Calculated properties

WC gives Sn at the Mg position in NiPdMg₂ (P4/mmm) (1-in-16 replacement) a N(E) within ~0.4 eV of EF of 0.410 states/eV per atom.

r2SCAN gives F at the O position in nickel orthosilicate spinel (1-in-16 replacement) a total spin magnetic moment of the cell of 15 Bohr magnetons and a largest atomic spin magnetic moment of 1.696 Bohr magnetons.

PET-MAD-S 1.6 (machine-learned potential) gives Sb at the Ge position in tantalum digermanide (P3₂12) (1-in-18 replacement) an energy of substitution of 1.06 eV.

r2SCAN predicts that the (110) surface of TiTa2Se4 (C2/m) (13.1 Å film) has a mean NN distance of 2.552 Å, a height difference between the highest and lowest nuclei in the film of 12.66 Å and a minimum nearest-neighbour distance of 2.471 Å.